## Ba2Sc2Te5 in C2/m
r²SCAN results
crystal density: 5.10 g cm⁻³
E_compound − E_competing phases: 72 meV/atom
energy of cohesion: 4.30 eV atom⁻¹

## Sc2SnS4 in P2/m
r2SCAN+rVV10 results
crystal density: 3.51 g cm⁻³
energy of cohesion: 5.13 eV atom⁻¹

## KLiO2 in Cmc21
r²SCAN results
crystal density: 2.52 g cm⁻³
energy of cohesion: 3.34 eV atom⁻¹

## Ga7Te10 in R32
r2SCAN+rVV10 results
crystal density: 5.48 g cm⁻³
E_compound − E_competing phases: -2 meV/atom
energy of cohesion: 3.11 eV atom⁻¹

## Tb6Al3Sb in Pmc21
r²SCAN results
crystal density: 7.09 g cm⁻³
E_compound − E_competing phases: 40 meV/atom
DOS(EF): 0.83 per eV per atom

## Ba6Ni3Sc2IrO18 in P3m1
r2SCAN+U results
crystal density: 6.57 g cm⁻³
E_compound − E_competing phases: 44 meV/atom

## CaCuBi in P63/mmc
r²SCAN results
crystal density: 6.97 g cm⁻³
E_compound − E_competing phases: 51 meV/atom
energy of cohesion: 3.33 eV atom⁻¹
DOS(EF): 0.03 per eV per atom

## Ca3RhBi3 in Pnma
r²SCAN results
crystal density: 6.71 g cm⁻³
E_compound − E_competing phases: 118 meV/atom
energy of cohesion: 3.36 eV atom⁻¹
DOS(EF): 0.47 per eV per atom

## W3Re5C8 in P-6m2
r²SCAN results
crystal density: 16.19 g cm⁻³
energy of cohesion: 7.62 eV atom⁻¹
DOS(EF): 0.32 per eV per atom

## ScGa5As in Pc
r²SCAN results
crystal density: 5.62 g cm⁻³
E_compound − E_competing phases: 69 meV/atom
energy of cohesion: 3.40 eV atom⁻¹
DOS(EF): 0.29 per eV per atom

## ScAl4Bi4 in P21/c
r2SCAN+rVV10 results
crystal density: 7.11 g cm⁻³
E_compound − E_competing phases: 43 meV/atom
energy of cohesion: 3.44 eV atom⁻¹
DOS(EF): 0.24 per eV per atom

## GeTeSe in P21/c
r2SCAN+rVV10 results
crystal density: 5.10 g cm⁻³
energy of cohesion: 3.26 eV atom⁻¹
experiment: GeTeSe (β): density 5.2 g/cm³ (after shock compression)